First-principles data

orthorhombic BaNiO2 (#63), N on the O site (N_O), defect formation energy minimized over growth conditions | r2SCAN with HSE06 band edges | formation energy with Fermi level in mid gap 1.89 eV
Sn2O(CN2) (Pccn), O on N's site, in equilibrium with the phases into which the crystal would decompose | r2SCAN with HSE06 band edges | formation energy with Fermi level in mid gap 1.31 eV
Pb3ZrTi2O9 (Pmm2), Zr vacancy, in the growth that favours it most | r2SCAN with HSE06 band edges (remark: further charges may be stable) | formation energy with Fermi level in mid gap 0.31 eV
takedaite (Ca3(BO3)2), Be on the B site (Be_B), defect formation energy minimized over growth conditions | r2SCAN with HSE06 band edges (remark: further charges may be stable) | formation energy with Fermi level in mid gap -0.32 eV
orthorhombic BaNb2O4 (#57), Cl on the O site (Cl_O), 4d (0.48, 0.65, 0.25), growth limit minimizing the defect's ΔH_f | r2SCAN with HSE06 band edges | formation energy with Fermi level in mid gap 2.83 eV
trigonal Ag2InAlO4 (#164), Mg on the Al site (Mg_Al), equilibrated with the crystal's decomposition phases | r2SCAN with HSE06 band edges (remark: further charges may be stable) | formation energy with Fermi level in mid gap -0.38 eV
monoclinic AgCuGeSe3 (#9), Ge vacancy (V_Ge), defect formation energy minimized over growth conditions | r2SCAN with HSE06 band edges (remark: further charges may be stable) | formation energy with Fermi level in mid gap 2.20 eV
tetragonal Mg2SnGeP4 (#82), Sn on the Ge site (Sn_Ge), defect formation energy minimized over growth conditions | r2SCAN with HSE06 band edges | formation energy with Fermi level in mid gap 0.03 eV